crystal	symmetry	case	functional	result
Na2Pd3O4	#71	uniaxial [001] strain of +2%, laterally clamped	r²SCAN	E(ε) − E(0) 1.746 meV per atom; σ (uniaxial, tension positive) 2.218 GPa
MgZn2O3	I4/mmm	+0.8% biaxial strain in the (001) plane	rigid-ion Morse (force field)	E(ε) − E(0) 1.199 meV per atom; average in-plane normal stress (+ tensile, − compressive) 2.555 GPa
Al3As2Sb	P3m1	+1% biaxial strain in the (0001) plane	PBEsol	E(ε) − E(0) 2.042 meV per atom; average in-plane normal stress (+ tensile, − compressive) 1.331 GPa
RuPtO4	#65	+1.2% (001) biaxial strain	HISS	E(ε) − E(0) 4.595 meV per atom; average in-plane normal stress (+ tensile, − compressive) 5.852 GPa